DFT results

Q: What does r2SCAN give for Ca1 Co1 Ga4 Ni2 in R-3m?
A: The local magnetic moment on Co is 1.06 μB and the local magnetic moment on Ni is 0.12 μB.

Task: estimate the r2SCAN result for Co1 Ir12 Mn3 in P4/mmm.
Answer: local magnetic moment on Co 1.99 μB

Q: What does r²SCAN+rVV10 give for GdBiBr6 in C2?
A: The local magnetic moment on Gd is 6.97 μB.

Q: What does r²SCAN+rVV10 give for Tl3Sc2CrTe6 in C2/m?
A: The local magnetic moment on Cr is 3.26 μB.